{"compound": "elementary step cyclo[CH(O)CH2CH2CHCHCH]* + O* -> cyclo[CCHCH(O)CH2CH2CH]* + OH* on the Ru(0001) surface", "method": "rev-vdW-DF2", "C-H bond length in the transition state (breaking bond) [angstrom]": 1.54, "transition-state H–O distance for the bond being formed [angstrom]": 1.25, "rigid-slab imaginary frequency at the first-order saddle point, given as a positive number [cm⁻¹]": 1531, "total net Bader charge of the adsorbed species in the TS geometry [e]": -1.52, "ZPE correction to E_a,fwd [eV]": -0.16}